{"compound": "an O vacancy near the interface of SiO2 on 4H-SiC(11-20)", "system": "3.0 Å into the amorphous SiO2 from interface 2, at a site bonded to 2 Si", "method": "HSE06", "remark": "one site in one model; one charge is only metastable; this method missed its lab check", "transition level above valence band of 4H-SiC (+1/0) [eV]": -0.47, "transition level below conduction band of 4H-SiC (+1/0) [eV]": 3.60, "transition level above valence band of amorphous SiO2 (+1/0) [eV]": 1.71, "transition level below conduction band of amorphous SiO2 (+1/0) [eV]": 5.77}
{"compound": "O on Sn's site in free-standing monolayer SnO", "method": "HSE06", "remark": "the same atoms are lower as another defect; such sites, shapes and spins missed their lab check", "net spin moment (charge +1) [μB]": 1, "net spin moment (charge 0) [μB]": 0.0, "net spin moment (charge -1) [μB]": 1, "net spin moment (charge -2) [μB]": 0.0}
{"compound": "amorphous SiO2 with 4.1×10¹⁴ OH/cm²", "system": "reaction [C6H4N3]* + HfCl4 → Cl* + [C6H4N3]HfCl3 at a full inhibitor layer of benzotriazole (bound by benzotriazole + OH* → C6H4N3* + H2O; 2.1 per nm²), 1.45 nm² cell, gas at 10 Pa", "method": "transition-state theory on rev-vdW-DF2//r²SCAN+rVV10", "remark": "not checked against measurements; an unconfirmed saddle; one patch of a glass that a learned potential made; the slab has a lower form; with estimated vibrations", "log10 of the rate constant of the reaction from the adsorbed state in s⁻¹ (250 °C)": -2.1}
{"compound": "cluster of 3 Cu atoms on Ta(110)", "system": "unreacted with the surface", "method": "r²SCAN+rVV10", "remark": "this method missed its lab check", "energy of the heaped or upright form less the flat-lying form [eV]": 1.92}